DFT results

Compound	Symmetry	Theory	Remark	Formation energy [eV/atom]
ordered PdGe0.25Si0.75	Pm, monoclinic	DFT (PBE)	doubtful: it includes the strain energy of another functional's geometry	-0.49
Ni6Pd2GeSi7	Pm, monoclinic	DFT-LDA	doubtful: it includes the strain energy of another functional's geometry	-0.56
lutetium scandium manganese phosphide LuScMn12P7	Pm, monoclinic	DFT (PBE)	-	-0.73
ordered Sn0.5Ge0.5O	Cmc21, orthorhombic	DFT (PBE)	doubtful: it includes the strain energy of another functional's geometry	-1.07